First-principles data

K2SnTe2 [Cmc2_1, orthorhombic] / r2SCAN+rVV10 / net spin moment 0.00 μB/atom
quadruple perovskite DyCu3Mn4O12 / DFT-r2SCAN / density 6.72 g/cm3 / ΔE vs. competing phases 3 meV/atom / N(EF) 0.20 per eV per atom
CaIrO3-type Fe2O3, (011) slab / r2SCAN+U / specific surface energy 0.82 J/m^2 [experiment: Fe2O3 (haematite, R-3c): mean surface energy 1.357 J/m² (surface free energy in vacuo)]
Cu5Ag [P4/mmm, tetragonal], (102) slab / DFT-r2SCAN (remark: perhaps lowered by a distortion) / specific surface energy 1.47 J/m^2